Calculations on the etch step (*O)3Si(OH) + H2O(g) → (*O)2Si(OH)2 + *OH (H2O breaking the Si-O back bond, with a neighbouring group of the surface as the proton's relay) on hydroxylated α-cristobalite SiO2(101) (4.9 OH/nm², single silanols) (1.63 nm² surface cell) with r2SCAN+rVV10 (remark: charges from the smooth valence density) yield a Bader charge of the reacting Si atom at the transition state of 3.25 e.
Calculations on the reaction OH* + Hacac → acac* + H2O (Hacac = acetylacetone (enol)) on β-Si3N4(0001) with 6.0 OH and 6.0 NH per nm² (1.50 nm² cell) with r2SCAN+rVV10 (remark: the slab has a lower form) yield a Bader charge of the reacting Si atom at the transition state of 3.23 e and a Bader charge of the reacting H atom at the transition state of 0.64 e.